## (110) Zn3In surface [Cmcm], film thickness 9.7 Å
HSE12 results
remark: doubtful
density of states within about 0.2 eV of the Fermi level: 0.277 states/eV per atom

## (110) La3ZnIn2 surface [P4/mmm], film thickness 10.6 Å
hybrid DFT (HSE06) results
density of states within about 0.2 eV of the Fermi level: 0.610 states/eV per atom

## YbPtSb [F-43m]
r2SCAN+SOC results
density of states within about 0.2 eV of the Fermi level: 5.480 states/eV per atom
mean Fermi velocity: 0.467 10⁵ m/s

## (110) CrIrGa2 surface [Fm-3m], film thickness 4.3 Å
PBEsol+SOC results
density of states within about 0.2 eV of the Fermi level: 0.718 states/eV per atom
largest spin moment on one atom: 3.369 μB
largest orbital moment on one atom, in size: 0.025 μB

## ZrTiSi, (001) film, about 7 Å thick (on the ordered crystal's own axes), with V for the outermost Zr
DFT (r2SCAN) results
remark: doubtful
density of states within about 0.2 eV of the Fermi level: 0.694 states/eV per atom
spin polarisation near the Fermi level: 32.50 %
largest spin moment on one atom: 1.945 μB

## (11-20) CoCuSnBi surface [P3m1], film thickness 4.1 Å
DFT (LDA) results
remark: doubtful
density of states within about 0.2 eV of the Fermi level: 0.574 states/eV per atom

## (110) TiNb2Mo surface [Fm-3m], film thickness 9.1 Å
optB88-vdW results
density of states within about 0.2 eV of the Fermi level: 1.436 states/eV per atom

## (010) Ag4CuIn surface [Amm2], film thickness 8.8 Å
MS-PBEl results
remark: doubtful
density of states within about 0.2 eV of the Fermi level: 0.378 states/eV per atom

## Ni8Te [I4/mmm], (001) surface, 3.6 Å film
DFT (r2SCAN) results
density of states within about 0.2 eV of the Fermi level: 1.100 states/eV per atom
spin polarisation near the Fermi level: -68.36 %
largest spin moment on one atom: 0.683 μB

## AgIn5, (010)-oriented slab, approximately 13 Å thick
optB88-vdW results
remark: doubtful
density of states within about 0.2 eV of the Fermi level: 0.390 states/eV per atom

## W2RuNi [I4/mmm]
hybrid DFT (HSE06) results
density of states within about 0.2 eV of the Fermi level: 0.343 states/eV per atom
mean Fermi velocity: 8.452 10⁵ m/s

## ScHf3Pt2 [Pmc21], (110) surface, 7.9 Å film
hybrid DFT (HSE06) results
density of states within about 0.2 eV of the Fermi level: 0.534 states/eV per atom

## LaTi2Ga4 [I4/mmm], (100) surface, 3.4 Å film
r2SCAN+SOC results
density of states within about 0.2 eV of the Fermi level: 1.509 states/eV per atom

## (100) ZrCuGeAs surface [P4/nmm], film thickness 7.4 Å
optPBE-vdW results
density of states within about 0.2 eV of the Fermi level: 0.549 states/eV per atom

## (110) Zr3NbN3 surface [Cmcm], film thickness 12.6 Å
r2SCAN+SOC results
density of states within about 0.2 eV of the Fermi level: 0.661 states/eV per atom

## (001) CeAgSi2 surface [Cmcm], film thickness 6.2 Å
PBEsol+SOC results
density of states within about 0.2 eV of the Fermi level: 2.224 states/eV per atom
largest spin moment on one atom: 0.711 μB
largest orbital moment on one atom, in size: 0.690 μB